Computed values

formula, symmetry, functional, result, expt.
WTa4CsSi10N20, Amm2, r2SCAN, density 5.52 g/cm³; energy above competing phases 38 meV/atom; cohesive energy 6.28 eV/atom; states at Fermi level 0.07 per eV per atom, -
TiNbSi4, F222, r2SCAN+rVV10, density 4.93 g/cm³; energy above competing phases 9 meV/atom; cohesive energy 5.72 eV/atom; states at Fermi level 0.23 per eV per atom, -
beta-GeSe2, P21/c, r2SCAN+D4, density 4.27 g/cm³; energy above competing phases 6 meV/atom, "density = 4.39 g/cm³ (layered, α-GeS2 type)"
Pd16Hf5ScSi7, I4mm, LDA, density 11.02 g/cm³; energy above competing phases 47 meV/atom; states at Fermi level 0.41 per eV per atom, -